gaseous LaI2, name: lanthanum diiodide; binary-encounter-Bethe (BEB) theory on Hartree-Fock orbitals with an ωB97M-V threshold (remark: not checked against measurements; Hartree-Fock's electronic state may differ from DFT's); electron-impact ionization rate constant (Maxwellian EEDF, T_e = 2 eV): 2.7e-15 m³/s; electron-impact ionization rate constant (Maxwellian EEDF, T_e = 3 eV): 1.3e-14 m³/s; electron-impact ionization rate constant (Maxwellian EEDF, T_e = 5 eV): 5.2e-14 m³/s; electron-impact ionization rate constant (Maxwellian EEDF, T_e = 10 eV): 1.8e-13 m³/s
gaseous VO(NH2)3, name: triamidooxovanadium; binary-encounter-Bethe (BEB) theory on Hartree-Fock orbitals with an ωB97M-V threshold (remark: not checked against measurements; Hartree-Fock's electronic state may differ from DFT's); electron-impact ionization rate constant (Maxwellian EEDF, T_e = 2 eV): 2.9e-16 m³/s; electron-impact ionization rate constant (Maxwellian EEDF, T_e = 3 eV): 2.2e-15 m³/s; electron-impact ionization rate constant (Maxwellian EEDF, T_e = 5 eV): 1.4e-14 m³/s; electron-impact ionization rate constant (Maxwellian EEDF, T_e = 10 eV): 7.6e-14 m³/s
gaseous GaPhCl2, name: dichloro(phenyl)gallium; binary-encounter-Bethe (BEB) theory on Hartree-Fock orbitals with an ωB97M-V threshold (remark: not checked against measurements); electron-impact ionization rate constant (Maxwellian EEDF, T_e = 2 eV): 4.7e-16 m³/s; electron-impact ionization rate constant (Maxwellian EEDF, T_e = 3 eV): 3.9e-15 m³/s; electron-impact ionization rate constant (Maxwellian EEDF, T_e = 5 eV): 2.6e-14 m³/s; electron-impact ionization rate constant (Maxwellian EEDF, T_e = 10 eV): 1.4e-13 m³/s
gaseous Au(NH3), name: amminegold; binary-encounter-Bethe (BEB) theory on Hartree-Fock orbitals with an ωB97M-V threshold (remark: not checked against measurements; Hartree-Fock's electronic state may differ from DFT's); electron-impact ionization rate constant (Maxwellian EEDF, T_e = 2 eV): 9.4e-16 m³/s; electron-impact ionization rate constant (Maxwellian EEDF, T_e = 3 eV): 4.7e-15 m³/s; electron-impact ionization rate constant (Maxwellian EEDF, T_e = 5 eV): 2.1e-14 m³/s; electron-impact ionization rate constant (Maxwellian EEDF, T_e = 10 eV): 8.4e-14 m³/s
gaseous SnOCl, name: chlorooxotin; binary-encounter-Bethe (BEB) theory on Hartree-Fock orbitals with an ωB97M-V threshold (remark: not checked against measurements); electron-impact ionization rate constant (Maxwellian EEDF, T_e = 2 eV): 1.8e-16 m³/s; electron-impact ionization rate constant (Maxwellian EEDF, T_e = 3 eV): 1.6e-15 m³/s; electron-impact ionization rate constant (Maxwellian EEDF, T_e = 5 eV): 1.1e-14 m³/s; electron-impact ionization rate constant (Maxwellian EEDF, T_e = 10 eV): 5.8e-14 m³/s
gaseous AlMe2(OCH2CF3), name: dimethyl(2,2,2-trifluoroethoxo)aluminium; binary-encounter-Bethe (BEB) theory on Hartree-Fock orbitals with an ωB97M-V threshold (remark: not checked against measurements); electron-impact ionization rate constant (Maxwellian EEDF, T_e = 2 eV): 1.9e-16 m³/s; electron-impact ionization rate constant (Maxwellian EEDF, T_e = 3 eV): 1.8e-15 m³/s; electron-impact ionization rate constant (Maxwellian EEDF, T_e = 5 eV): 1.4e-14 m³/s; electron-impact ionization rate constant (Maxwellian EEDF, T_e = 10 eV): 8.8e-14 m³/s
gaseous C5F10O, name: perfluoro(3-methyl-2-butanone); binary-encounter-Bethe (BEB) theory on Hartree-Fock orbitals with an ωB97M-V threshold (remark: not checked against measurements); electron-impact ionization rate constant (Maxwellian EEDF, T_e = 2 eV): 3.1e-17 m³/s; electron-impact ionization rate constant (Maxwellian EEDF, T_e = 3 eV): 4.3e-16 m³/s; electron-impact ionization rate constant (Maxwellian EEDF, T_e = 5 eV): 5.3e-15 m³/s; electron-impact ionization rate constant (Maxwellian EEDF, T_e = 10 eV): 5.1e-14 m³/s
gaseous SiFBrI, name: bromofluoroiodosilyl radical; binary-encounter-Bethe (BEB) theory on Hartree-Fock orbitals with an ωB97M-V threshold (remark: not checked against measurements); electron-impact ionization rate constant (Maxwellian EEDF, T_e = 2 eV): 4.6e-16 m³/s; electron-impact ionization rate constant (Maxwellian EEDF, T_e = 3 eV): 3.5e-15 m³/s; electron-impact ionization rate constant (Maxwellian EEDF, T_e = 5 eV): 2.1e-14 m³/s; electron-impact ionization rate constant (Maxwellian EEDF, T_e = 10 eV): 9.7e-14 m³/s
gaseous BH2(OSiMe3), name: (trimethylsiloxy)borane; binary-encounter-Bethe (BEB) theory on Hartree-Fock orbitals with an ωB97M-V threshold (remark: not checked against measurements); electron-impact ionization rate constant (Maxwellian EEDF, T_e = 2 eV): 2e-16 m³/s; electron-impact ionization rate constant (Maxwellian EEDF, T_e = 3 eV): 2e-15 m³/s; electron-impact ionization rate constant (Maxwellian EEDF, T_e = 5 eV): 1.6e-14 m³/s; electron-impact ionization rate constant (Maxwellian EEDF, T_e = 10 eV): 9.5e-14 m³/s
gaseous GeH2Et, name: ethyldihydridogermanium; binary-encounter-Bethe (BEB) theory on Hartree-Fock orbitals with an ωB97M-V threshold (remark: not checked against measurements); electron-impact ionization rate constant (Maxwellian EEDF, T_e = 2 eV): 4.6e-16 m³/s; electron-impact ionization rate constant (Maxwellian EEDF, T_e = 3 eV): 2.9e-15 m³/s; electron-impact ionization rate constant (Maxwellian EEDF, T_e = 5 eV): 1.6e-14 m³/s; electron-impact ionization rate constant (Maxwellian EEDF, T_e = 10 eV): 7.7e-14 m³/s
gaseous As(tBu), name: (tert-butyl)arsenic; binary-encounter-Bethe (BEB) theory on Hartree-Fock orbitals with an ωB97M-V threshold (remark: not checked against measurements); electron-impact ionization rate constant (Maxwellian EEDF, T_e = 2 eV): 7.4e-16 m³/s; electron-impact ionization rate constant (Maxwellian EEDF, T_e = 3 eV): 4.6e-15 m³/s; electron-impact ionization rate constant (Maxwellian EEDF, T_e = 5 eV): 2.5e-14 m³/s; electron-impact ionization rate constant (Maxwellian EEDF, T_e = 10 eV): 1.1e-13 m³/s
gaseous (CF3)2CHOH, name: hexafluoroisopropanol; binary-encounter-Bethe (BEB) theory on Hartree-Fock orbitals with an ωB97M-V threshold (remark: not checked against measurements); electron-impact ionization rate constant (Maxwellian EEDF, T_e = 2 eV): 2.5e-17 m³/s; electron-impact ionization rate constant (Maxwellian EEDF, T_e = 3 eV): 3.6e-16 m³/s; electron-impact ionization rate constant (Maxwellian EEDF, T_e = 5 eV): 4.3e-15 m³/s; electron-impact ionization rate constant (Maxwellian EEDF, T_e = 10 eV): 3.9e-14 m³/s
gaseous SiCl(OMe)2, name: chlorodimethoxosilicon; binary-encounter-Bethe (BEB) theory on Hartree-Fock orbitals with an ωB97M-V threshold (remark: not checked against measurements); electron-impact ionization rate constant (Maxwellian EEDF, T_e = 2 eV): 3.3e-16 m³/s; electron-impact ionization rate constant (Maxwellian EEDF, T_e = 3 eV): 2.4e-15 m³/s; electron-impact ionization rate constant (Maxwellian EEDF, T_e = 5 eV): 1.6e-14 m³/s; electron-impact ionization rate constant (Maxwellian EEDF, T_e = 10 eV): 8.6e-14 m³/s
gaseous LaCl2(OMe), name: dichloro(methoxo)lanthanum; binary-encounter-Bethe (BEB) theory on Hartree-Fock orbitals with an ωB97M-V threshold (remark: not checked against measurements; Hartree-Fock's electronic state may differ from DFT's); electron-impact ionization rate constant (Maxwellian EEDF, T_e = 2 eV): 3.3e-16 m³/s; electron-impact ionization rate constant (Maxwellian EEDF, T_e = 3 eV): 3.1e-15 m³/s; electron-impact ionization rate constant (Maxwellian EEDF, T_e = 5 eV): 2.1e-14 m³/s; electron-impact ionization rate constant (Maxwellian EEDF, T_e = 10 eV): 1.1e-13 m³/s
gaseous SbH2(vinyl), name: dihydrido(vinyl)antimony; binary-encounter-Bethe (BEB) theory on Hartree-Fock orbitals with an ωB97M-V threshold (remark: not checked against measurements); electron-impact ionization rate constant (Maxwellian EEDF, T_e = 2 eV): 4.5e-16 m³/s; electron-impact ionization rate constant (Maxwellian EEDF, T_e = 3 eV): 3.2e-15 m³/s; electron-impact ionization rate constant (Maxwellian EEDF, T_e = 5 eV): 1.8e-14 m³/s; electron-impact ionization rate constant (Maxwellian EEDF, T_e = 10 eV): 8.4e-14 m³/s
gaseous Ta(NtBu)(NH2), name: amido(tert-butylimido)tantalum; binary-encounter-Bethe (BEB) theory on Hartree-Fock orbitals with an ωB97M-V threshold (remark: not checked against measurements; Hartree-Fock's electronic state may differ from DFT's); electron-impact ionization rate constant (Maxwellian EEDF, T_e = 2 eV): 2e-15 m³/s; electron-impact ionization rate constant (Maxwellian EEDF, T_e = 3 eV): 9.1e-15 m³/s; electron-impact ionization rate constant (Maxwellian EEDF, T_e = 5 eV): 4e-14 m³/s; electron-impact ionization rate constant (Maxwellian EEDF, T_e = 10 eV): 1.7e-13 m³/s
gaseous SiF(OMe), name: fluoro(methoxo)silicon; binary-encounter-Bethe (BEB) theory on Hartree-Fock orbitals with an ωB97M-V threshold (remark: not checked against measurements); electron-impact ionization rate constant (Maxwellian EEDF, T_e = 2 eV): 1.5e-16 m³/s; electron-impact ionization rate constant (Maxwellian EEDF, T_e = 3 eV): 1.2e-15 m³/s; electron-impact ionization rate constant (Maxwellian EEDF, T_e = 5 eV): 8.4e-15 m³/s; electron-impact ionization rate constant (Maxwellian EEDF, T_e = 10 eV): 4.7e-14 m³/s
gaseous HfF2(OH), name: difluoro(hydroxo)hafnium; binary-encounter-Bethe (BEB) theory on Hartree-Fock orbitals with an ωB97M-V threshold (remark: not checked against measurements; Hartree-Fock's electronic state may differ from DFT's); electron-impact ionization rate constant (Maxwellian EEDF, T_e = 2 eV): 3.4e-16 m³/s; electron-impact ionization rate constant (Maxwellian EEDF, T_e = 3 eV): 1.8e-15 m³/s; electron-impact ionization rate constant (Maxwellian EEDF, T_e = 5 eV): 9.2e-15 m³/s; electron-impact ionization rate constant (Maxwellian EEDF, T_e = 10 eV): 4.4e-14 m³/s
gaseous IrMe(CO)2, name: dicarbonyl(methyl)iridium; binary-encounter-Bethe (BEB) theory on Hartree-Fock orbitals with an ωB97M-V threshold (remark: not checked against measurements; Hartree-Fock's electronic state may differ from DFT's); electron-impact ionization rate constant (Maxwellian EEDF, T_e = 2 eV): 4.2e-16 m³/s; electron-impact ionization rate constant (Maxwellian EEDF, T_e = 3 eV): 3e-15 m³/s; electron-impact ionization rate constant (Maxwellian EEDF, T_e = 5 eV): 1.8e-14 m³/s; electron-impact ionization rate constant (Maxwellian EEDF, T_e = 10 eV): 9.3e-14 m³/s
gaseous HONO, name: nitrous acid; binary-encounter-Bethe (BEB) theory on Hartree-Fock orbitals with an ωB97M-V threshold (remark: not checked against measurements); electron-impact ionization rate constant (Maxwellian EEDF, T_e = 2 eV): 3.2e-17 m³/s; electron-impact ionization rate constant (Maxwellian EEDF, T_e = 3 eV): 3.5e-16 m³/s; electron-impact ionization rate constant (Maxwellian EEDF, T_e = 5 eV): 3e-15 m³/s; electron-impact ionization rate constant (Maxwellian EEDF, T_e = 10 eV): 2e-14 m³/s
gaseous SiCl2(NHMe2), name: dichloro(dimethylamine)silicon; binary-encounter-Bethe (BEB) theory on Hartree-Fock orbitals with an ωB97M-V threshold (remark: not checked against measurements); electron-impact ionization rate constant (Maxwellian EEDF, T_e = 2 eV): 6.6e-16 m³/s; electron-impact ionization rate constant (Maxwellian EEDF, T_e = 3 eV): 4.4e-15 m³/s; electron-impact ionization rate constant (Maxwellian EEDF, T_e = 5 eV): 2.6e-14 m³/s; electron-impact ionization rate constant (Maxwellian EEDF, T_e = 10 eV): 1.3e-13 m³/s
gaseous Ni(OMe)2, name: dimethoxonickel; binary-encounter-Bethe (BEB) theory on Hartree-Fock orbitals with an ωB97M-V threshold (remark: not checked against measurements; its ionization threshold is unsure; Hartree-Fock's electronic state may differ from DFT's); electron-impact ionization rate constant (Maxwellian EEDF, T_e = 2 eV): 1.7e-16 m³/s; electron-impact ionization rate constant (Maxwellian EEDF, T_e = 3 eV): 1.6e-15 m³/s; electron-impact ionization rate constant (Maxwellian EEDF, T_e = 5 eV): 1.1e-14 m³/s; electron-impact ionization rate constant (Maxwellian EEDF, T_e = 10 eV): 6.5e-14 m³/s
gaseous GeCl2(NEt2), name: dichloro(diethylamido)germanium; binary-encounter-Bethe (BEB) theory on Hartree-Fock orbitals with an ωB97M-V threshold (remark: not checked against measurements; its ionization threshold is unsure); electron-impact ionization rate constant (Maxwellian EEDF, T_e = 2 eV): 4.7e-16 m³/s; electron-impact ionization rate constant (Maxwellian EEDF, T_e = 3 eV): 3.8e-15 m³/s; electron-impact ionization rate constant (Maxwellian EEDF, T_e = 5 eV): 2.6e-14 m³/s; electron-impact ionization rate constant (Maxwellian EEDF, T_e = 10 eV): 1.4e-13 m³/s
gaseous CHI, name: iodomethylene; binary-encounter-Bethe (BEB) theory on Hartree-Fock orbitals with an ωB97M-V threshold (remark: not checked against measurements; a ground state's spin is unsure); electron-impact ionization rate constant (Maxwellian EEDF, T_e = 2 eV): 3.8e-16 m³/s; electron-impact ionization rate constant (Maxwellian EEDF, T_e = 3 eV): 2.7e-15 m³/s; electron-impact ionization rate constant (Maxwellian EEDF, T_e = 5 eV): 1.5e-14 m³/s; electron-impact ionization rate constant (Maxwellian EEDF, T_e = 10 eV): 6.5e-14 m³/s
gaseous InCl2(OH), name: dichloro(hydroxo)indium; binary-encounter-Bethe (BEB) theory on Hartree-Fock orbitals with an ωB97M-V threshold (remark: not checked against measurements); electron-impact ionization rate constant (Maxwellian EEDF, T_e = 2 eV): 1.5e-16 m³/s; electron-impact ionization rate constant (Maxwellian EEDF, T_e = 3 eV): 1.6e-15 m³/s; electron-impact ionization rate constant (Maxwellian EEDF, T_e = 5 eV): 1.3e-14 m³/s; electron-impact ionization rate constant (Maxwellian EEDF, T_e = 10 eV): 7.1e-14 m³/s
gaseous RuCl2(CO)2, name: dicarbonyldichlororuthenium; binary-encounter-Bethe (BEB) theory on Hartree-Fock orbitals with an ωB97M-V threshold (remark: not checked against measurements; Hartree-Fock's electronic state may differ from DFT's); electron-impact ionization rate constant (Maxwellian EEDF, T_e = 2 eV): 3.6e-16 m³/s; electron-impact ionization rate constant (Maxwellian EEDF, T_e = 3 eV): 2.9e-15 m³/s; electron-impact ionization rate constant (Maxwellian EEDF, T_e = 5 eV): 1.9e-14 m³/s; electron-impact ionization rate constant (Maxwellian EEDF, T_e = 10 eV): 1e-13 m³/s
gaseous Mo(O)H2, name: dihydridooxomolybdenum; binary-encounter-Bethe (BEB) theory on Hartree-Fock orbitals with an ωB97M-V threshold (remark: not checked against measurements; Hartree-Fock's electronic state may differ from DFT's); electron-impact ionization rate constant (Maxwellian EEDF, T_e = 2 eV): 1.6e-16 m³/s; electron-impact ionization rate constant (Maxwellian EEDF, T_e = 3 eV): 1.3e-15 m³/s; electron-impact ionization rate constant (Maxwellian EEDF, T_e = 5 eV): 8.9e-15 m³/s; electron-impact ionization rate constant (Maxwellian EEDF, T_e = 10 eV): 4.6e-14 m³/s
gaseous Te(OH)2, name: dihydroxotellurium; binary-encounter-Bethe (BEB) theory on Hartree-Fock orbitals with an ωB97M-V threshold (remark: not checked against measurements); electron-impact ionization rate constant (Maxwellian EEDF, T_e = 2 eV): 4.3e-16 m³/s; electron-impact ionization rate constant (Maxwellian EEDF, T_e = 3 eV): 2.6e-15 m³/s; electron-impact ionization rate constant (Maxwellian EEDF, T_e = 5 eV): 1.3e-14 m³/s; electron-impact ionization rate constant (Maxwellian EEDF, T_e = 10 eV): 6e-14 m³/s
gaseous IrHF2, name: difluorohydridoiridium; binary-encounter-Bethe (BEB) theory on Hartree-Fock orbitals with an ωB97M-V threshold (remark: not checked against measurements; Hartree-Fock's electronic state may differ from DFT's); electron-impact ionization rate constant (Maxwellian EEDF, T_e = 2 eV): 6.3e-17 m³/s; electron-impact ionization rate constant (Maxwellian EEDF, T_e = 3 eV): 6.6e-16 m³/s; electron-impact ionization rate constant (Maxwellian EEDF, T_e = 5 eV): 5.5e-15 m³/s; electron-impact ionization rate constant (Maxwellian EEDF, T_e = 10 eV): 3.6e-14 m³/s
gaseous Ga(OiPr), name: isopropoxogallium; binary-encounter-Bethe (BEB) theory on Hartree-Fock orbitals with an ωB97M-V threshold (remark: not checked against measurements); electron-impact ionization rate constant (Maxwellian EEDF, T_e = 2 eV): 3.3e-16 m³/s; electron-impact ionization rate constant (Maxwellian EEDF, T_e = 3 eV): 2.5e-15 m³/s; electron-impact ionization rate constant (Maxwellian EEDF, T_e = 5 eV): 1.6e-14 m³/s; electron-impact ionization rate constant (Maxwellian EEDF, T_e = 10 eV): 8.3e-14 m³/s
gaseous ScCl2I, name: dichloroiodoscandium; binary-encounter-Bethe (BEB) theory on Hartree-Fock orbitals with an ωB97M-V threshold (remark: not checked against measurements; Hartree-Fock's electronic state may differ from DFT's); electron-impact ionization rate constant (Maxwellian EEDF, T_e = 2 eV): 4.2e-16 m³/s; electron-impact ionization rate constant (Maxwellian EEDF, T_e = 3 eV): 3.6e-15 m³/s; electron-impact ionization rate constant (Maxwellian EEDF, T_e = 5 eV): 2.3e-14 m³/s; electron-impact ionization rate constant (Maxwellian EEDF, T_e = 10 eV): 1.1e-13 m³/s
gaseous Ga(OH)3, name: trihydroxogallium; binary-encounter-Bethe (BEB) theory on Hartree-Fock orbitals with an ωB97M-V threshold (remark: not checked against measurements); electron-impact ionization rate constant (Maxwellian EEDF, T_e = 2 eV): 7.2e-17 m³/s; electron-impact ionization rate constant (Maxwellian EEDF, T_e = 3 eV): 8e-16 m³/s; electron-impact ionization rate constant (Maxwellian EEDF, T_e = 5 eV): 6.7e-15 m³/s; electron-impact ionization rate constant (Maxwellian EEDF, T_e = 10 eV): 4.2e-14 m³/s